formula  case  functional  remark  result
GaN(0001), with OH on three in four of the top Ga atoms and H2O on the rest  reaction O-H* + Hf(NMe2)4 → O-Hf(NMe2)3* + HNMe2 (first ligand exchange), in-plane supercell area 1.05 nm²  HSE06-D3(BJ)//r²SCAN+rVV10  not checked against measurements; other bonds change too; the polar slab has an unscreened field  energy of the separated products relative to the separated reactants -3.00 eV; reaction energy ΔE, separated reactants → adsorbed products (before desorption) -2.27 eV
the reaction Ru(CO)2* → Ru(CO)* + CO* on Ru(0001) precovered with 7.9 CO per nm²  1.02 nm² cell  RPBE//rev-vdW-DF2  an adsorbed state may be short-lived; the barrier may be too high, as the path starts above the reactants' lowest state  barrier height from the adsorbed reactant to the transition state 1.34 eV; reverse activation energy relative to the separately adsorbed products 0.42 eV
Ba-doped SrTiO$_3$ perovskite (3 Ba replacing Sr per 4 f.u.)  lowest arrangement found, (111) film at -2% biaxial strain, space group Pm, pseudocubic axes a ≤ b ≤ c  PBEsol on r²SCAN+rVV10 geometries  not checked against measurements; for one orientation of the dopants  mean Z*$_{aa}$(Ba) 2.78 e; average Born effective charge of Ba along the b axis 2.80 e; mean cc component of the Born effective charge tensor of Ba 2.80 e; mean Z*$_{aa}$(Sr) 2.61 e; average Born effective charge of Sr along the b axis 2.60 e; mean cc component of the Born effective charge tensor of Sr 2.60 e
wurtzite aluminum nitride  Hf incorporated on the Al sublattice (Hf$_\text{Al}$), charge state +1  hybrid DFT (HSE06)  -  shortest Hf–N distance around Hf (×3) 2.01 angstrom; k$_{stretch}$(Hf–N) for the 3 nearest N atoms 17.0 eV/Å²; Hf–N distance (4th nearest N atom) 2.04 angstrom; spring constant along the line from hafnium to the 4th closest nitrogen atom 13.7 eV/Å²